Computed values

Crystal	Symmetry	Method	Formation energy [eV per atom]
K2NaScBr6	R3, no. 146	r2SCAN meta-GGA	-1.95